Computed values

- antimony tritelluride (Sb<sub>2</sub>Te<sub>3</sub>) [R-3m, #166], tetradymite structure, shear strain on (0001) toward [2-1-10] with the other five stress components relaxed: r2SCAN+rVV10 distance between the Sb-Te neighbours that the load stretches most (at 5.2% shear strain) 3.174 Å, distance between the Sb-Te neighbours that the load stretches most (at 5.7% shear strain) 3.174 Å, distance between the Sb-Te neighbours that the load stretches most (at 6.1% shear strain) 3.172 Å, distance between the Sb-Te neighbours that the load stretches most (at 7% shear strain) 3.169 Å
- rutile GeO<sub>2</sub> (P42/mnm) doped with Ta on 4.17% of the Ge sites (1.5×10²¹ cm⁻³), non-SOC calculation, ordered array of neutral impurities, host at its undoped r2SCAN lattice constants: r2SCAN (remark: not checked against measurements; dopant states pin the Fermi level, so the carrier count is an estimate) shift of the valence band edge on doping (aligned at the host's cores) -0.034 eV, spectral weight kept by the valence band edge 99 %, share of the valence band edge on Ta 0.0 %, spin splitting of the valence band edge (minority minus majority) 0.000 eV, shift of the conduction band edge on doping (aligned at the host's cores) 0.178 eV, spectral weight kept by the conduction band edge 93 %
- reaction AlH(N(CH3)2)* → Al(N(CH3)2)* + H* on Al-terminated D023-ZrAl3(110): rev-vdW-DF2 Al-H distance in the transition state (breaking bond) 3.27 Å, magnitude of the transition state's imaginary frequency (rigid slab) 311 cm-1, net Bader charge on the adsorbate in the transition state -1.17 e, zero-point correction to the forward barrier -0.05 eV
- rhodium monosilicide (RhSi) [Pnma, #62], Ar bound to the Rh vacancy, Ar with 3 Rh and 5 Si neighbors, host Si shifted to off-lattice positions: r2SCAN (remark: not checked against measurements; the small cell strains the interstitial, raising its energy) binding energy of interstitial Ar to the vacancy (positive if they attract, without zero-point energy) 3.68 eV, binding energy of interstitial Ar to the vacancy (positive if they attract, with zero-point energy) 3.68 eV
- pristine iridium (111) substrate, surface Ir atom (bonded to 9 Ir, and to 2 C of the adsorbate; 0.2 Å above the adsorbate-free surface's top heavy atom; one of 2 alike) beside the adsorbed product of the step Ru(EtCp)2 → Ru(EtCp)* + EtCp*, at a coverage of 0.98/nm²: RPBE ΔSCF on r2SCAN+rVV10 geometries (remark: its lab check passed, but had no case like this; the product may have lower forms) core-level Ir 4f7/2 binding energy (from the Fermi level, calibrated to one measured line) 60.62 eV, core-level Ir 4f7/2 binding-energy shift (relative to the substrate's own line) -0.19 eV
- clean (111) surface of bixbyite Y<sub>2</sub>O<sub>3</sub>, ligand transfer O* + CCl4 → O-CCl3* + Cl*, which hands Cl to a top Y atom (originally bonded to 5 O), lateral cell area of 1.94 nm²: RPBE//r2SCAN+rVV10 (remark: not checked against measurements; the ligand ends on another atom) reaction energy (from the separated reactants to the product) -2.78 eV
- amorphous indium gallium oxide with an atomic In:Ga ratio of 3:1, Ga atom (bonded to 4 O; 2.36 Å from the defect) at interstitial H (charge -1; as a hydroxyl; nearest metals Ga at 2.4 Å, In at 2.4 Å, In at 2.5 Å, In at 2.7 Å and In at 3.5 Å): r2SCAN (remark: not checked against measurements; a learned potential made the glass; metals trap two of the electrons, and in HSE06 such forms are almost never as stable as charge +1; includes a lasting rearrangement of the glass; without the cell's charged background, about 0.2 eV higher per unit of positive charge; with the core hole its sign may differ) initial-state Ga 1s binding-energy shift (relative to its element's mean in the defect-free film) 0.00 eV, initial-state Ga 1s binding-energy shift (relative to the same atom without the defect) 0.09 eV
- β-Si<sub>3</sub>N<sub>4</sub>(0001) slab with 6.0 NH<sub>2</sub> and 6.0 NH surface sites per nm², reaction N-H* + SnMe(NMe2)3 → N-SnMe(NMe2)2* + HNMe2 (first ligand exchange), periodic cell with a 1.50 nm² cross section: HSE06-D3(BJ)//r2SCAN+rVV10 with a ωB97M-V cluster correction (remark: r2SCAN+rVV10 missed its lab check on barriers) activation barrier (from the adsorbed state) 0.92 eV, transition-state energy (relative to the separated reactants) 0.14 eV, reverse barrier (from the adsorbed products) 1.33 eV, overall barrier (largest rise from any state to a later one, desorption included) 0.92 eV
- Pt_3 cluster on the clean RuAl(110) surface, lowest-lying isomer found, unreacted with the support: PBEsol (remark: the same calculation in r2SCAN+rVV10 missed its lab check) binding energy per atom against isolated adatoms (positive if bound) 0.24 eV, energy to detach one atom as an isolated adatom 0.62 eV, energy per atom relative to the bulk metal 0.10 eV
- clean silicon (001) 2×1 surface under an equibiaxial in-plane strain of +1.5%, reaction SiH3CH3(g) → SiH2CH3* + H* (dissociative adsorption) at the two atoms of one dimer (bare Si and bare Si), 2.44 nm² slab cell: r2SCAN+rVV10 (remark: not checked against measurements) adsorption energy before reaction (negative if bound) -0.64 eV
- m-hafnium dioxide, Sn<sub>Hf</sub>-O<sub>i</sub> associate, charge -1, spin 1/2, about C1 symmetry, nucleus: Hf with 8 O at 2.05 to 2.33 Å, 2.18 Å from the atom with the most spin: DD-PBE0 on HSE06 geometries (remark: this charge is never the stable one) net spin on the atom (in its Voronoi cell) -0.012 electrons
- amorphous indium gallium oxide with an atomic In:Ga ratio of 2:1, Ga atom (bonded to 5 O; 3.18 Å from the defect) at an O vacancy (charge +2; the missing O was bonded to 2 In and 1 Ga; nearest metals In at 2.2 Å, In at 2.2 Å, Ga at 2.9 Å, In at 3.1 Å and Ga at 3.2 Å): HSE06 on r2SCAN geometries (remark: such values missed their lab check; a learned potential made the glass) quadrupole coupling C_Q of ⁷¹Ga -10.0 MHz